DFT results

When the (100) α-SrSiO₃ surface (No. 15) is calculated with DFT-r2SCAN, the specific surface energy is 0.9 J m⁻².

When the (133) orthorhombic Mn₂B surface is calculated with DFT-r2SCAN, the specific surface energy is 2.5 J m⁻².

We ran DFT-r2SCAN on the (100) monoclinic NiAs₂ surface (No. 15) (treated as non-magnetic) and found that its specific surface energy is 0.6 J m⁻².

We ran DFT-r2SCAN on the (201) tetragonal CaPt₄Si₂ surface (No. 136) and found that its specific surface energy is 1.4 J m⁻².

When the (10-10) surface of InTi4N3 (P63/mmc) is calculated with DFT-r2SCAN, the specific surface energy is 1.8 J m⁻².

We ran r2SCAN+rVV10 on the (010) double perovskite Ca₃TeO₆ surface and found that its specific surface energy is 1.5 J m⁻².

We ran r2SCAN+rVV10 on the (130) monoclinic NaNbS₆ surface (No. 9) and found that its specific surface energy is 0.3 J m⁻².

We ran DFT-r2SCAN on the (111) orthorhombic Ta₅B₆ surface (No. 65) and found that its specific surface energy is 3.0 J m⁻².

We ran DFT-r2SCAN on the (001) surface of BaCo5As3 (Cmcm) and found that its specific surface energy is 1.1 J m⁻².

When the (110) orthorhombic Mn₂Co₃Al surface (No. 65) is calculated with DFT-r2SCAN, the specific surface energy is 2.5 J m⁻².

When the (321) A15 Cr₃Si surface (treated as non-magnetic) is calculated with DFT-PBEsol, the specific surface energy is 3.5 J m⁻².

We ran r2SCAN+rVV10 on the (001) orthorhombic MgCoNi surface (No. 38) and found that its specific surface energy is 1.9 J m⁻².